Computed values

Nb4Ta2As3P3 (Cm, monoclinic), neutral Ta monovacancy (V_Ta) (next to 2 As and 4 P), 36-atom cell, from the pure elements
functional: MS-PBEl
remark: doubtful: it includes the strain energy of another functional's geometry
formation energy: 3.79 eV